DFT results

| Crystal | System | Method | Remark | Result |
|---|---|---|---|---|
| an O vacancy holding two H in amorphous In-Ga-Zn oxide (In:Ga:Zn = 2:1:2) | mean over sites | HSE06 (relaxed in HSE06) | a learned potential made the glass; not checked against measurements | lowest barrier for a single H hop between metal atoms, charge state 0 0.55 eV |
| substitutional H on an O site (H_O) in low-density amorphous InGaZnO₄ (5.53 g/cm³) | mean across sites | HSE06 | a learned potential made the glass; not checked against measurements | lowest barrier for a single H hop between metal atoms, charge state +1 1.46 eV; easiest single-hop barrier for conversion of metal-bound hydrogen to hydroxyl, charge state +1 1.15 eV |
| H interstitial in amorphous In-Ga-Zn-O (In:Ga:Zn = 10:1:1) | mean across sites | r²SCAN | a learned potential made the glass; not checked against measurements; in r2SCAN it would probably ionise first at some sites | lowest barrier for a single H hop between metal atoms, charge state -1 0.82 eV |
| H interstitial in amorphous In-Ga-Zn-O (In:Ga:Zn = 2:1:1) | mean across sites | HISS | a learned potential made the glass; not checked against measurements; only 8 of 32 sites gave a value; in r2SCAN it would probably ionise first at some sites; a larger cell would probably lower r2SCAN's barrier at most sites | easiest single-hop barrier for conversion of metal-bound hydrogen to hydroxyl, charge state -1 1.35 eV |
| an O vacancy in amorphous In-Ga-Zn oxide (In:Ga:Zn = 1:3:2) | mean over sites | DD-PBE0 | a learned potential made the glass; not checked against measurements; in r2SCAN it would probably ionise first at most sites; a larger cell would probably lower r2SCAN's barrier at some sites | minimum single-hop barrier for vacancy migration, q = 0 1.40 eV |
| V_O+H complex in a-InZnO with In:Zn = 1:2 | mean across sites | HISS | a learned potential made the glass; not checked against measurements; in r2SCAN it would probably ionise first at some sites | easiest single-hop barrier for conversion of metal-bound hydrogen to hydroxyl, charge state +1 1.51 eV; lowest barrier for a single H hop between metal atoms, charge state +1 1.72 eV |
| amorphous In-Zn-O (In:Zn = 1:3) containing one interstitial H₂ molecule | mean of void-adjacent sites | HISS | a learned potential made the glass; not checked against measurements | lowest reaction barrier for forming a metal–hydrogen bond and a hydroxyl from H₂ in a single step at charge 0 0.43 eV; minimum activation energy for a single H₂ diffusion jump in the 0 charge state 0.90 eV |
| interstitial H₂ molecule in amorphous In-Ga-Zn oxide (In:Ga:Zn = 3:1:1) | mean of void-adjacent sites | HSE06 (relaxed in HSE06) | a learned potential made the glass; not checked against measurements | lowest reaction barrier for forming a metal–hydrogen bond and a hydroxyl from H₂ in a single step at charge 0 0.56 eV; minimum activation energy for a single H₂ diffusion jump in the 0 charge state 1.08 eV |
| an O vacancy holding one H in amorphous In-Ga oxide (In:Ga = 2:1) | mean over sites | HISS | a learned potential made the glass; not checked against measurements; in r2SCAN it would probably ionise first at some sites | lowest barrier for a single H hop between metal atoms, charge state +1 1.81 eV; easiest single-hop barrier for conversion of metal-bound hydrogen to hydroxyl, charge state +1 1.50 eV |